Simulation summary

crystal & symmetry & case & method & remark & result \\
\hline
gas-phase H$_{2}$S activation by Ni(CO)$_{3}$ through oxidative addition to yield NiH(SH)(CO)$_{3}$ & - & - & transition-state theory with Eckart tunneling on PBE0-D3(BJ)//ωB97X-D3(BJ) & the same calculation in ωB97M-V missed its lab check on rates; may be far slower at low pressure & log₁₀ of the second-order rate constant (cm³ molecule⁻¹ s⁻¹) in the infinite-pressure limit at 100 °C -25.9; log₁₀ of the second-order rate constant (cm³ molecule⁻¹ s⁻¹) in the infinite-pressure limit at 200 °C -23.1; log₁₀ of the second-order rate constant (cm³ molecule⁻¹ s⁻¹) in the infinite-pressure limit at 300 °C -21.3; log₁₀ of the second-order rate constant (cm³ molecule⁻¹ s⁻¹) in the infinite-pressure limit at 400 °C -20.0 \\
aqueous equilibrium [Ni(C2H3O2)2(H2O)3] + C2H3O2⁻ ⇌ [Ni(C2H3O2)3(H2O)3]⁻ & - & ligand, in any protonation state: acetate & PBE0-D3(BJ)/SMD//B3LYP-D4 with 12 explicit outer waters & the same calculation in ωB97M-V/SMD missed its lab check; the method's mean absolute error on like measurements is 3.3 log units & binding constant expressed as log10 K at 25 °C 2.6 \\
hydroxylated rutile-phase SnO$_{2}$(110) with 4.7 on-top OH and 4.7 bridging OH per square nanometre & - & O atom (in C2H6GaO; bonded to H and Ga; accepting an H bond from O, donating an H bond to O) of the adsorbed product of the step O-GaEt2* + H2O → O-GaEt(OH)* + C2H6 (earlier: GaEt3 binds at O-H and loses Et as C2H6), coverage 0.78 per nm² & r2SCAN ΔSCF on r2SCAN+rVV10 geometries & its lab check passed, but had no case like this; the product may have lower forms & O 1s binding energy (referenced to the vacuum level of the adsorbate-free surface, calibrated to one measured line) 536.50 eV; O 1s binding energy shift relative to the substrate peak 0.50 eV; O 1s BE shift from the substrate line (initial-state part only) -0.68 eV; final-state term of ΔE$_{B}$(O 1s) relative to the substrate peak 1.18 eV \\
elementary step CuCl* → Cu* + Cl* on the Al-terminated θ-CuAl$_{2}$(001) surface pre-covered with 6.2 C$_{2}$H$_{5}$ per nm² & - & 1.46 nm² cell & harmonic transition-state theory on rev-vdW-DF2 & this method missed its lab check on clean surfaces' barriers; the layer has a lower arrangement that the search missed; the surface itself rearranges; any barrier to entering the layer is left out & log10 of the probability of reaction per impinging gas molecule at 300 °C, provided the layer does not block it 0.0 \\
ZB InAs & - & Co$_{In}$ center, charge -1, 3 unpaired electrons & HSE06 (partly with r2SCAN force constants) + T-matrix & not checked against measurements; the defect's scattering is probably a little low; a charged defect's resonance can depend on the cell's size; leaves out scattering by the defect's spin or reorientation & lowest resonance frequency in phonon scattering from the phase shifts, including broad resonances 2.5 THz \\
reaction chd* → cyclo[CH2CHCHCHCHCH]* + H* on Ru(0001) precovered with 11.8 H per nm² & - & 1.02 nm² cell, chd: 1,3-cyclohexadiene & harmonic transition-state theory on rev-vdW-DF2 & this method missed its lab check on clean surfaces' barriers; may be too fast, as any rise to the separated fragments isn't counted & log10 k$_{f}$(200 °C) in s⁻¹ 11.2; log10 k$_{f}$(300 °C) in s⁻¹ 11.6; log10 k$_{f}$(400 °C) in s⁻¹ 11.8 \\
aqueous-phase B–O bond breaking in the BF$_{2}$-OSi(OH)$_{3}$ borosilicate-glass cluster model by two molecules of HF & - & 3 further explicit waters, etchant at 1 mol/L, its parts already together, associative path & PBE0-D3(BJ)/SMD//B3LYP-D4 & this method missed its lab check & ΔG$_{RC}$ relative to isolated reactants (T = 25 °C) 16.2 kJ/mol; Gibbs activation energy ΔG‡ of TS1 measured from the separate reactants (3 H transfers with formation of the B-F bond, 25 °C) 15.8 kJ/mol; ΔG(INT1, adduct) at 25 °C relative to separated reactants -37.2 kJ/mol; ΔG of the second intermediate vs. separated reactants (adduct, 25 °C) -21.8 kJ/mol; product-complex free energy at 25 °C, referenced to the free reactants -57.0 kJ/mol \\
clean NiSi(010) (Pnma setting, b the shortest axis) & - & C atom (bonded to 3 H and C; one of 3 alike) of intact adsorbed tBuOH, coverage 0.89 per nm² & r2SCAN+rVV10 & the thin slab distorts; the surface is metastable, as it has a lower form & r(C-H) 1.09 Å; bond length d(C-C) 1.51 Å; height above the topmost non-hydrogen atom of the adsorbate-free surface 3.2 Å \\
LiF & Fm-3m & in shear on (111) along [11-2], other stresses relaxed & r2SCAN & - & ΔV/V$_{0}$ at shear strain γ = 1.4% 0.0 %; ΔV/V$_{0}$ at shear strain γ = 3.5% 0.1 %; ΔV/V$_{0}$ at shear strain γ = 7% 0.6 %; ΔV/V$_{0}$ at shear strain γ = 10.5% 1.4 %; ΔV/V$_{0}$ at shear strain γ = 14% 2.4 %; ΔV/V$_{0}$ at shear strain γ = 17.5% 3.6 % \\
the aqueous cleavage of the Si-O bond of SiF3-OSn(OH)3 (a cluster model of a silicate of Sn) by OH⁻ & - & 3 further explicit waters, etchant at 1 mol/L, associative path & r2SCAN-D4/SMD//B3LYP-D4 & this method missed its lab check; the change with temperature is unreliable; the metal has fewer neighbors than in many solids, so may react far more easily than its film; the metal may hold too few waters; forms with a further bridge, which can be much lower, were left out & log10 of the reaction rate per bond in 1/s from the Eyring equation at 80 °C with 1 M etchant 8.6 \\
aminated (001)-oriented monoclinic HfO$_{2}$ with surface densities of 3.8 nm⁻² for bridging NH$_{2}$ and 3.8 nm⁻² for bridging OH & - & C atom (in C4F5; bonded to 2 C, and to O of the surface) of reacted hexafluorobutadiene (split into C4F5 (on O) and F (on Hf)), coverage 0.95 per nm² & r2SCAN ΔSCF on r2SCAN+rVV10 geometries & not checked against measurements; the surface is metastable, as it has a lower form; other products may be lower & C 1s ΔBE relative to C bonded to 2 C and F in the isolated gas-phase C$_{4}$F$_{6}$ molecule -3.08 eV; initial-state part of the C 1s shift (relative to C bonded to 2 C and F in gaseous C4F6) -1.78 eV; final-state (screening) part of the C 1s shift (relative to C bonded to 2 C and F in gaseous C4F6) -1.30 eV \\
near-interfacial O_i defect in an a-Al$_{2}$O$_{3}$/a-InGaZn$_{4}$O$_{7}$ stack & - & 6.7 Å into the amorphous InGaZn4O7 from interface 1, bonded to 2 O at charge +2, bonded to 1 Ga + 1 In + 2 Zn at charge -2 & HSE06 & one site in one model; this method missed its lab check & disproportionation energy U_eff for 2 D^q → D^(q+1) + D^(q−1), q = +1 -0.07 eV; disproportionation energy U_eff for 2 D^q → D^(q+1) + D^(q−1), q = 0 1.25 eV; disproportionation energy U_eff for 2 D^q → D^(q+1) + D^(q−1), q = -1 -1.10 eV \\
amorphous ZrO$_{2}$ capacitor with TiN(001) electrodes and 5.2 excess O atoms per nm² & - & N atom (bonded to 1 N at 1.41 Å and 4 Ti at 2.02 to 2.26 Å; 2.7 Å from the defect's centre; in the electrode's outer plane) at interstitial O (2.3 Å into the electrode from the electrode's outer plane) in a stack & r2SCAN & one small model of the interface; includes a wider rearrangement of the stack; atoms move off their sites & Bader atomic charge Q$_{B}$(N) in the electronic ground state -1.09 e \\
amorphous oxide with a metal composition of In:Ga:Zn = 2:1:2 & - & Zn atom (bonded to 4 O; 3.87 Å from the defect) at interstitial H (charge -1; as H on metal; nearest metals In at 1.8 Å, In at 2.0 Å, Zn at 2.4 Å, Zn at 2.7 Å and In at 3.2 Å) & r2SCAN & not checked against measurements; a learned potential made the glass; usually not the lowest form at this charge; without the cell's charged background, about 0.2 eV higher per unit of positive charge; with the core hole its sign may differ & initial-state Zn 1s binding energy relative to the average for zinc in the defect-free film 0.27 eV; initial-state Zn 1s core-level binding energy shift relative to the same atom in the defect-free structure -0.02 eV \\
zinc-blende CdS & - & Ar$_{i}$ center & HSE06 & - & r$_{min}$(Ar–Cd), charge state q = 0 2.73 Å \\
α-GaN & - & Mg$_{Ga}$–Zn$_{Ga}$ pair, net spin 1 μB at charge -1 and 0 μB at charge -2 & DD-r2SCAN + one-dimensional multiphonon theory with HSE06 coupling & the pair isn't bound at some charges; from an extrapolated curve; other routes probably dominate; such values missed their lab check badly, and real capture can be far faster & hole capture cross-section σ$_{p}$ at 300 K via direct multiphonon emission, defect charge q = -2 before capture 2.7e-16 cm² \\
hydroxylated MgO(111), with 13.1 bridging OH per nm², after adsorbing 1.1 HCl per nm² & - & removal of one surface atom as H2O(g), 0.92 nm² cell & RPBE//r2SCAN+rVV10 & not checked against measurements; an upper bound & minimum removal energy over the sites sampled, any ligands coming from the surface 0.38 eV \\
zinc-blende SiGe & - & vanadium at an interstitial site, an ordered alloy, charge +2, spin 3/2, about Td symmetry, nucleus: Si with 4 Ge at 2.39 to 2.40 Å, 4.62 Å from the atom with the most spin, mean of 12 alike & PBEsol on HSE06 geometries & the isotropic part lacks core polarization & ²⁹Si a$_{iso}$ -1.04 MHz; axial spin-dipolar term b of the ²⁹Si A-tensor (A∥ = a$_{iso}$ + 2b) 0.16 MHz \\
α-quartz GeO$_{2}$ & P3$_{1}$21 & As$_{O}$ center & HSE06 & not converged with the cell's size; an unsure finite-size correction; the host's gap may be too narrow; not checked against measurements & ε(5+/3+) − E$_{v}$ 1.78 eV; E$_{c}$ − ε(5+/3+) 3.80 eV \\
non-crystalline In-Ga oxide of metal composition In:Ga = 1:5 & - & Ga atom (bonded to 4 O; to 5 O without the defect; 2.95 Å from the defect) at an O vacancy with two H 4.2 and 7.2 Å away (charge +2; as one H on metal and a hydroxyl; the missing O was bonded to 3 Ga; the metals nearest to the vacant site are Ga at 1.9 Å, Ga at 2.2 Å, Ga at 2.3 Å, Ga at 3.0 Å and Ga at 3.0 Å) & r2SCAN & not checked against measurements; a learned potential made the glass; without the cell's charged background, about 0.2 eV higher per unit of positive charge; with the core hole its sign may differ & initial-state Ga 1s binding energy relative to the average for gallium in the defect-free film 0.50 eV; initial-state Ga 1s core-level binding energy shift relative to the same atom in the defect-free structure 0.20 eV \\
wurtzite AlN & P6$_{3}$mc & Au$_{Al}$ center, net spin 2 μB at charge +2 and 3 μB at charge +1 & HISS & a lower electronic state was found; such values missed their lab check & structural relaxation energy of the q = +2 state from the atomic positions of the q = +1 state 0.81 eV; structural relaxation energy of the q = +1 state from the atomic positions of the q = +2 state 2.17 eV \\
(100) surface of HfF$_{4}$ & - & reaction Hf* + 4 F* + 4 CH3SH(g) → Hf vacancy + Hf(SCH3)4(g) + 4 HF(g) at a top Hf atom (originally bonded to 6 F), 1.52 nm² cell & ωB97M-V//r2SCAN+rVV10 & r2SCAN+rVV10 missed its lab check on which materials etch & overall ΔE per removed atom 7.39 eV \\
perovskite (BaZrO$_{3}$)_8 cell with Y occupying 2 of the Ba positions and 1 more left vacant & - & lowest arrangement found, stress-free, space group Pmm2 & DD-PBE0 on r2SCAN+rVV10 geometries & not checked against measurements & computed E$_{g}$ 5.43 eV \\
amorphous In-Zn oxide (In:Zn = 1:5) & - & O atom (neighbours Zn at 1.94 Å (which has 4 O), Zn at 1.95 Å (4 O), Zn at 2.09 Å (5 O), In at 2.15 Å (5 O)), defect-free, quenched sample 4, 1 eV broadening, energy scale calibrated to ZnO's measured peak & LAK with a full core hole on r2SCAN geometries & not checked against measurements; a learned potential made the glass & oxygen K-edge photoabsorption cross section at peak 1 of 2 0.80 Mb; σ$_{peak}$ (O K-edge, 2nd of 2 peaks) 0.86 Mb \\
Ni(tmeda)Cl adsorbed on Al-terminated Ni2Al3(10-11) & - & tmeda: tetramethylethylenediamine & rev-vdW-DF2 & - & r(Ni–Cl) within the adsorbate 2.42 Å \\
Ti at the Σ3 STGB (boundary plane (111), tilt axis [1-10]) in bcc W & - & 1.44 solute atoms per nm² & r2SCAN & this method missed its lab check; the solute's site lies off the boundary plane & most negative segregation energy among the sites, from the most stable site in bulk W (negative = attractive) 0.07 eV \\
W2C & P-31m & dissolved Li, rich limits set by the pure elements or spontaneous vacancies, ignoring other compounds & PBEsol on r2SCAN geometries & not checked against measurements & activation energy for interstitial diffusion at equilibrium under W-rich conditions, referenced to the most stable site 4.49 eV; activation energy for interstitial diffusion at equilibrium under C-rich conditions, referenced to the most stable site 4.60 eV \\
bromellite (BeO) & - & migration of the fluorine interstitial, path: the lowest for long-range travel, charge +1 & HSE06 & a rival form or path lies close; not checked against measurements & activation volume for migration (positive when the barrier increases with pressure) -0.4 Å^3; strain derivative of the migration barrier for biaxial strain in the (001) plane (tensile positive) 70 meV/%; lower limit over orientations of the slope of hopping barrier versus tensile strain, uniaxial loading along [100] -13 meV/%; largest (most positive) strain coefficient of the migration energy among orientations, under uniaxial tension along [100] 105 meV/% \\
GaSe & P6$_{3}$/mmc & brittle cleavage parallel to the (0001) crystallographic plane, β-GaS-type structure, cut between atomic planes 3.31 Å apart, with Se outermost on both sides & r2SCAN+rVV10 & - & constrained (uniaxial-strain) modulus M normal to the plane 35 GPa \\
Mg at the coincidence interface of Ru(0001) with N-terminated wurtzite AlN(000-1) & - & one solute atom per 0.76 nm², matched at 4:3 surface cells, rotated by 30°, AlN strained by 0.5% and 0.5% & PBEsol & the same calculation in r2SCAN missed its lab check; an idealized interface, with no sites tried inside the AlN & Δ(2γ_int) per solute atom in the Rice-Wang model, solute on the Ru fracture surface (negative = embrittling) -0.06 eV \\
hydroxylated anatase TiO$_{2}$ (001) facet with 4.7 singly coordinated OH groups per nm² & - & Cl atom (bonded to Si; one of 2 alike) of intact adsorbed SiCl4, coverage 0.78 per nm² & HSE06 ΔSCF on r2SCAN+rVV10 geometries & not checked against measurements; the real surface's full reconstruction is left out & Cl 2p3/2 binding energy minus that of Cl bonded to Si in gaseous SiCl$_{4}$ -1.60 eV \\
non-crystalline Ga-Zn oxide of metal composition Ga:Zn = 5:1 & - & Zn atom (bonded to 4 O; 2.54 Å from the defect) at an O vacancy (charge 0; the missing O was bonded to 2 Ga and 1 Zn; nearest metals Ga at 1.2 Å, Ga at 1.6 Å, Zn at 2.5 Å, Ga at 3.1 Å and Ga at 3.3 Å) & r2SCAN & such values missed their lab check; a learned potential made the glass & ⁶⁷Zn quadrupole coupling constant (C_Q) 36.0 MHz; EFG asymmetry parameter η 0.45 \\